formula, symmetry, case, functional, remark, result, lab value
Ag15In4Bi, #123, -, LDA, doubtful, electronic density of states near the Fermi level (within about 0.4 eV) 0.318 states/eV per atom, -
Sr3Pt, P312, "K substituting for Sr, 1 in 18", HSE06, -, electronic density of states near the Fermi level (within about 0.4 eV) 0.463 states/eV per atom, -
Ba2Zn4AlSn3, P-4m2, "neutral Sn-on-Zn antisite (site 1 of 3), 30-atom cell", PBEsol, -, electronic density of states near the Fermi level (within about 0.4 eV) 0.285 states/eV per atom, -
Hf3Ta4C7, #2, "tungsten at the hafnium position (site 2 of 2), 1-in-6 replacement", OFR2, -, electronic density of states near the Fermi level (within about 0.4 eV) 0.291 states/eV per atom, -
Ta2Pd9Te, P4/mmm, -, HSE06, -, electronic density of states near the Fermi level (within about 0.4 eV) 0.268 states/eV per atom, -
InGa2BAs4, #160, "zinc at the indium position, 1-in-4 replacement", AM05, -, electronic density of states near the Fermi level (within about 0.4 eV) 0.105 states/eV per atom, -
ordered W0.5Mo0.5, #129, "neutral interstitial hydrogen, supercell size: 32 atoms", PBEsol, -, electronic density of states near the Fermi level (within about 0.4 eV) 0.597 states/eV per atom, -
PdAuNiSn2, #156, "lead at the tin position (next to 3 Ni and 3 Pd), 1-in-12 replacement", AM05, -, electronic density of states near the Fermi level (within about 0.4 eV) 0.389 states/eV per atom, -
Ga2Al6N7P, #156, -, PBEsol, -, electronic density of states near the Fermi level (within about 0.4 eV) 0.079 states/eV per atom, -
V3Mn, Pm-3n, "neutral Mn vacancy, 32-atom cell", r2SCAN, -, electronic density of states near the Fermi level (within about 0.4 eV) 1.022 states/eV per atom, -
MoSi2-type Cr2Al, -, "zirconium at the aluminum position, 1-in-9 replacement", rSCAN, -, electronic density of states near the Fermi level (within about 0.4 eV) 0.732 states/eV per atom, -
WC-type ZrTe, -, -, rMS-RPBEl, -, electronic density of states near the Fermi level (within about 0.4 eV) 0.248 states/eV per atom, -
Y2Rh3Ge, #166, "silicon at the germanium position, 1-in-4 replacement", r2SCAN+SOC, -, electronic density of states near the Fermi level (within about 0.4 eV) 0.502 states/eV per atom, -
Rb2NbBr4I2, #139, "neutral missing iodine atom, supercell size: 36 atoms", BEEF-vdW, "doubtful: a missing or small moment may come from starting with too little spin, or none", electronic density of states near the Fermi level (within about 0.4 eV) 0.840 states/eV per atom, -
V6CrGe, #200, "neutral interstitial hydrogen, supercell size: 32 atoms", HSE06, -, electronic density of states near the Fermi level (within about 0.4 eV) 0.578 states/eV per atom, -
WMn4Ru, #216, "molybdenum at the tungsten position, 1-in-4 replacement", BLYP, "doubtful: the average over energy may be far from the value at the Fermi level itself, and can even change the other way", electronic density of states near the Fermi level (within about 0.4 eV) 1.300 states/eV per atom, -
MnAl, #221, -, rSCAN, -, electronic density of states near the Fermi level (within about 0.4 eV) 0.514 states/eV per atom; spin polarization ratio near the Fermi energy -40.48 %; maximum local spin moment 3.300 μ_B, "MnAl (τ, P4/mmm): ordered moment = 1.94 μB (for Mn)"
IrNi7GeSi7, #6, "manganese at the nickel position (site 3 of 7), 14.3% Mn substitution", PBEsol, -, electronic density of states near the Fermi level (within about 0.4 eV) 0.325 states/eV per atom, -
Pd2BiTe3, #164, "phosphorus at the tellurium position, 1-in-18 replacement", AM05, -, electronic density of states near the Fermi level (within about 0.4 eV) 0.487 states/eV per atom, -
TiV2SnO, #63, -, LDA, -, electronic density of states near the Fermi level (within about 0.4 eV) 0.725 states/eV per atom, -
VCr4Ir5, #123, -, PBEsol, -, electronic density of states near the Fermi level (within about 0.4 eV) 1.027 states/eV per atom; Voigt–Reuss–Hill shear modulus 184.8 GPa; Young's modulus (Voigt–Reuss–Hill average) 467.1 GPa; stiffness matrix element C11 682.5 GPa; stiffness matrix element C12 83.63 GPa; stiffness matrix element C13 232.2 GPa, -
B11 TiAg, #129, "tungsten at the silver position, 1-in-16 replacement", r2SCAN+SOC, -, electronic density of states near the Fermi level (within about 0.4 eV) 0.572 states/eV per atom, -
TiNbCSn, #187, -, MVS, -, electronic density of states near the Fermi level (within about 0.4 eV) 0.502 states/eV per atom, -
D022 HfGa3, -, "tin at the gallium position (site 2 of 2), 1-in-27 replacement", r2SCAN+SOC, -, electronic density of states near the Fermi level (within about 0.4 eV) 0.241 states/eV per atom, -